At the r²SCAN level, NbW (space group Cmmm, no. 65) shows a density of 13.72 g cm⁻³, a decomposition energy ΔE_d (compound minus competing phases) of 18 meV/atom, a crystal binding energy relative to isolated atoms of 7.24 eV atom⁻¹ and a N(E_F) of 0.60 per eV per atom.
According to r²SCAN, the (111) facet of GaVO4 (gallium vanadate) (space group Cmcm, no. 63) has a surface energy γ of 0.76 J m⁻².